amorphous indium gallium zinc oxide with an atomic ratio of In:Ga:Zn = 1:3:6, Zn atom (neighbours O at 1.93, 2.04 and 2.08 Å; H at 1.82 Å; nearest metal Zn at 2.84 Å; 1.69 Å from the defect) at an O vacancy holding one H (charge 0; as H on metal; the missing O was bonded to 1 In, 1 Ga and 2 Zn; nearest metals Zn at 1.7 Å, Zn at 1.9 Å, Ga at 2.2 Å, In at 2.3 Å and Zn at 2.8 Å) / r2SCAN (remark: not checked against measurements; a learned potential made the glass; it may ionize in a larger cell; the isotropic part lacks core polarization; this form is never the stable one in HSE06) / isotropic value of the ⁶⁷Zn hyperfine A tensor: 143 MHz / ⁶⁷Zn hyperfine tensor eigenvalue closest to zero: 135 MHz / ⁶⁷Zn hyperfine coupling Ayy (intermediate-magnitude principal value): 140 MHz / ⁶⁷Zn HFC tensor principal value of greatest magnitude: 154 MHz
SiCl4 adsorbed on Si(111)-(1×1)-Cl with monolayer Cl termination of the top Si atoms, molecular adsorption, coverage 0.87 nm⁻² / RPA@PBEsol//r²SCAN+rVV10 (remark: not checked against measurements) / adsorption energy E_ads (negative = exothermic): -0.25 eV
α-quartz SiO2 [P3221], vacancy-C pair (V_Si–C_Si), charge -3, spin 1/2, about C1 symmetry, nucleus: O with 2 Si at 1.60 to 1.62 Å, part of the defect, 3.67 Å from the atom with the most spin / PBEsol on HSE06 geometries (remark: HSE06, which gave the structure, may spread the hole too far) / ¹⁷O hyperfine coupling (Axx + Ayy + Azz)/3: 0.05 MHz / electron–nuclear dipolar coupling constant T for ¹⁷O (A∥ = A_iso + 2T): -0.17 MHz / ¹⁷O nuclear quadrupole coupling e²Qq/h: -5.46 MHz / N↑ − N↓ in the atom's Voronoi cell: 0.000 electrons
pristine RuAl (110) facet, Cl atom (bonded to Al and 2 Ru of the surface) of reacted HCl (split into Cl (on Al and Ru) and H (on Ru)), surface coverage 1.00 nm⁻² / r²SCAN on r²SCAN+rVV10 geometries (remark: other products may be lower) / initial-state Bader charge of Cl (no core hole): -0.64 e / final-state Bader charge of Cl, including the core-hole charge: -0.11 e / core-hole-induced increase in the adsorbate's Bader electron count (overestimates CT): 0.48